Computed values

Crystal; Symmetry; Functional; Remark; Hole mass (harmonic mean over directions) [m_e]
C2H7N3Se2; P-1; r²SCAN; doubtful; 2.763
SrZrIrAl; F-43m; mTASK; -; 0.410
BAl6P2As5; Imm2; PBEsol; -; 0.280
Sn3Cd2S5; R3m; r²SCAN+rVV10; -; 0.665